Computed values

Crystal; Space group; Functional; Result
NbGa4; Cm; DFT (r2SCAN); "density 7.24 g/cm³; energy above competing phases 106 meV/atom; cohesive energy 3.73 eV/atom; states at Fermi level 0.39 per eV per atom"
aluminum molybdenum selenide (AlMo3Se3); P63/m; DFT (r2SCAN); energy of formation -0.34 eV per atom